Crystal	System	Method	Remark	Result
bare Cu(111)	surface Cu atom (bonded to H and 9 Cu; level with the adsorbate-free surface's top heavy atom; one of 3 alike) beside the adsorbed product of the step SiHMe3 → SiMe3* + H*, coverage 1.14 per nm²	r2SCAN ΔSCF on r2SCAN+rVV10 geometries	its lab check passed, but had no case like this; the product may have lower forms	core-level Cu 2p3/2 binding energy (from the Fermi level, calibrated to one measured line) 932.72 eV; core-level Cu 2p3/2 binding-energy shift (relative to the substrate's own line) -0.08 eV; initial-state part of the Cu 2p3/2 shift (relative to the substrate's own line) -0.15 eV; final-state (screening) part of the Cu 2p3/2 shift (relative to the substrate's own line) 0.07 eV
clean (111) surface of Cu2O	surface Cu atom (bonded to O, and to C of the adsorbate; 0.5 Å below the adsorbate-free surface's top heavy atom) beside intact adsorbed hexafluoroacetylacetone (enol), adsorbate coverage of 0.81 per nm²	HSE06 ΔSCF on r2SCAN+rVV10 geometries	its lab check passed, but had no case like this; another termination may be more stable; the surface is metastable, as it has a lower form; includes a rearrangement of the slab; its calibration, in a metal, may not carry over; at best metastable, as a reacted form is lower; less sure for a transition metal in a compound	core-level Cu 2p3/2 binding energy (from the vacuum level of the adsorbate-free surface, calibrated to one measured line) 937.88 eV